DFT results

Crystal & Symmetry & System & Method & Result \\
\hline
Al5 As2 P3 & R3m & - & PET-OMAD-S+D3(BJ) (machine-learned potential) & C44 34.16 GPa; ν$_{VRH}$ 0.291; theoretical Vickers hardness (H$_v$, empirical model) 5.940 GPa; aggregate compressional wave velocity V$_P$ 6.660 km s⁻¹; shear sound speed (polycrystalline) 3.616 km s⁻¹; θ$_D$ from elastic constants 436.4 K \\
O8 Ti3 V1 & C2/m & neutral antisite vanadium on the titanium sublattice (site 1 of 2), 36-atom supercell & PBEsol & mean outward displacement of first-shell atoms from the defect site -0.029 Å; maximum atomic displacement in the host lattice 0.048 Å \\